Simulation summary

At the PET-OMat-S (machine-learned potential) level, a TiPd2Sn(100) slab (I4/mmm, #139) (d_slab = 6.4 Å) shows a surface energy of 1.25 J/m2.